Calculated properties

Within rMGGAC, Sr2Pd2Ga (space group Immm, No. 71) is found to have a density of states within about 0.2 eV of the Fermi level of 0.490 states/eV per atom.
A neutral Si antisite on the vanadium site in VNi2Si3 (space group P-4m2, No. 115) (24-site supercell) was studied in PBEsol+DMFT, where its largest lasting moment of a d shell in the paramagnet equals 0.822 μB and its largest instantaneous moment of a d shell equals 2.057 μB.
Within r2SCAN+SOC, ZrNbBi (space group Fmmm, No. 69) is found to have a volume of 22.4 Å³ per atom.
Within EAM (force field), CoPt3Ni2 (space group C2/m, No. 12) is found to have a shear modulus (Hill average) of 58.45 GPa, a Young's modulus (Hill average) of 161.0 GPa, a Poisson's ratio (Hill average) of 0.377, a longitudinal speed of sound in a polycrystal of 4.233 km/s, a transverse speed of sound in a polycrystal of 1.878 km/s and an elastic Debye temperature of 270.3 K.
Within PBEsol, a neutral B antisite on the Fe site in calcite-type FeBO3 (space group R-3c, No. 167) (40-site supercell) is found to have a net spin moment of the cell of 5 μB and a largest spin moment on one atom of 3.637 μB.
Fe2Ir(100) surface (space group C2/m, No. 12) (4.2 Å slab) was studied in HSE06, where its work function equals 4.22 eV.
MgSc2Sn2 (space group P4/mbm, No. 127) was studied in PET-MAD-S 1.6 (machine-learned potential) (remark: without LO-TO splitting), where its highest zone-center phonon equals 266 cm⁻¹.
Within HSE06, LiCaGaN2 (space group P2_1/c, No. 14) is found to have a calculated widest gap near the Fermi level of 3.517 eV and a calculated gap between filled and empty levels of 3.517 eV.
Cu4Zn4Al(110) surface (space group I4/mmm, No. 139) (11.0 Å slab) was studied in r2SCAN+D4 (remark: doubtful), where its work function equals 4.44 eV.
Within r2SCAN, Be2Zn3SSe4 (space group I-4m2, No. 119) is found to have a volume of 19.8 Å³ per atom.
Within r2SCAN, In substituting for W in WMoSe3Te (space group P-3m1) (25% In) is found to have a calculated gap between filled and empty levels of 0.000 eV.
Within r2SCAN+D3(BJ)+SOC, P substituting for Se in ordered YTe0.5Se0.5 (space group R3m, No. 160) (substitution level 1/7) is found to have a density of states within about 0.4 eV of the Fermi level of 0.277 states/eV per atom.
Within AM05, CsO3Cl(11-20) surface (space group R3m, No. 160) (12.7 Å slab) is found to have an ionization energy of 6.18 eV.
Within PBEsol, a neutral Ga vacancy (site 6 of 6) in Ga3AlP4 (space group P3m1) (48-atom cell, from the pure elements) (remark: doubtful) is found to have a formation energy of 4.40 eV.
Within r2SCAN, Mn2Pd12BiSb (space group I4/mmm, No. 139) is found to have a formation energy of -0.35 eV per atom.
Within TM, ordered Sr0.375Ca0.625 (space group Cmmm, No. 65) (remark: doubtful: it includes the strain energy of another functional's geometry) is found to have a formation energy of 0.02 eV per atom.